First-principles data

Within r2SCAN, Sr₂Pt₆Si in C2/m, monoclinic is found to have a shortest Pt–neighbor distance in the first coordination shell of 2.440 Å and a maximum distance from Pt to its first-shell neighbors of 3.185 Å. NiPtBi₃ in P2₁/m, monoclinic was studied in r2SCAN, where its shortest Pt–neighbor distance in the first coordination shell equals 2.813 Å and its maximum distance from Pt to its first-shell neighbors equals 3.029 Å. ZrPt₂Se₆ in C2/m, monoclinic was studied in HSE06+D3, where its shortest Pt–neighbor distance in the first coordination shell equals 2.465 Å and its maximum distance from Pt to its first-shell neighbors equals 2.567 Å. Within r2SCAN, TiSnPt₂S₈ in C2/m, monoclinic is found to have a shortest Pt–neighbor distance in the first coordination shell of 2.390 Å and a maximum distance from Pt to its first-shell neighbors of 2.409 Å. Within r2SCAN, Pt₃Ni₃Ge₄ in Cm, monoclinic is found to have a shortest Pt–neighbor distance in the first coordination shell of 2.440 Å and a maximum distance from Pt to its first-shell neighbors of 2.875 Å.